formula, space group, system, theory, remark, result
orthorhombic InAlPSb, "P222₁, No. 17", -, PBEsol, -, transverse acoustic velocity v_T in polycrystalline form 2.542 km s⁻¹; Debye temperature Θ_D from the average sound velocity 281.5 K; hole eff. mass (directional harmonic avg.) 0.119 m_0
orthorhombic BiSbO₄, "Cmc2₁, No. 36", -, r2SCAN, -, transverse acoustic velocity v_T in polycrystalline form 2.418 km s⁻¹; Debye temperature Θ_D from the average sound velocity 340.1 K
BaCr2O5, Pmmn, -, PBEsol, -, transverse acoustic velocity v_T in polycrystalline form 2.761 km s⁻¹; Debye temperature Θ_D from the average sound velocity 381.9 K
orthorhombic NaEuAg₂Cu₂Ge₄, "C222, No. 21", -, r2SCAN, -, transverse acoustic velocity v_T in polycrystalline form 2.087 km s⁻¹; Debye temperature Θ_D from the average sound velocity 260.5 K
monoclinic Mg₂Pb₂P₃As, "C2, No. 5", -, r2SCAN, -, transverse acoustic velocity v_T in polycrystalline form 2.225 km s⁻¹; Debye temperature Θ_D from the average sound velocity 246.3 K
Ga2AlN3, C222, -, r2SCAN, -, transverse acoustic velocity v_T in polycrystalline form 4.734 km s⁻¹; Debye temperature Θ_D from the average sound velocity 702.2 K
YZn2AlGa, P2221, -, PET-OMat-S (machine-learned potential), -, transverse acoustic velocity v_T in polycrystalline form 2.697 km s⁻¹; Debye temperature Θ_D from the average sound velocity 338.0 K
orthorhombic CdZn₃Se₃Te, "Imm2, No. 44", -, Stillinger-Weber (force field), -, transverse acoustic velocity v_T in polycrystalline form 2.354 km s⁻¹; Debye temperature Θ_D from the average sound velocity 266.3 K
CrAg3, I4/mmm, -, r2SCAN, -, transverse acoustic velocity v_T in polycrystalline form 1.971 km s⁻¹; Debye temperature Θ_D from the average sound velocity 256.1 K
tetragonal intermetallic Co₃Pd₂, "P4/mmm, No. 123", in the Co₃Ni₂ lattice, PBEsol, -, transverse acoustic velocity v_T in polycrystalline form 3.790 km s⁻¹; Debye temperature Θ_D from the average sound velocity 579.2 K
orthorhombic Mn₃Al₃SiGe₂, "Aem2, No. 39", -, MACE-MPA-0 (machine-learned potential), -, transverse acoustic velocity v_T in polycrystalline form 3.729 km s⁻¹; Debye temperature Θ_D from the average sound velocity 527.6 K
tetragonal intermetallic HfTa₂Fe₃, "P4/mmm, No. 123", -, PBEsol, -, transverse acoustic velocity v_T in polycrystalline form 2.336 km s⁻¹; Debye temperature Θ_D from the average sound velocity 322.6 K
monoclinic CsIBr, "C2/m, No. 12", ordered C2/m structure with 100% unlike-atom pairs, MACE-MPA-0 (machine-learned potential), -, transverse acoustic velocity v_T in polycrystalline form 0.921 km s⁻¹; Debye temperature Θ_D from the average sound velocity 80.68 K
trigonal Mo₂IrO₆ (molybdenum iridium oxide), "P3̄m1, No. 164", -, r2SCAN, not the ground state, transverse acoustic velocity v_T in polycrystalline form 3.214 km s⁻¹; Debye temperature Θ_D from the average sound velocity 501.1 K
rhombohedral Fe₃IrSi₄ (iron iridium silicide), "R3, No. 146", -, PBEsol, -, transverse acoustic velocity v_T in polycrystalline form 3.599 km s⁻¹; Debye temperature Θ_D from the average sound velocity 531.2 K
hexagonal MnSiN₂, "P6₃/mmc, No. 194", -, r2SCAN, not the ground state, transverse acoustic velocity v_T in polycrystalline form 5.768 km s⁻¹; Debye temperature Θ_D from the average sound velocity 879.5 K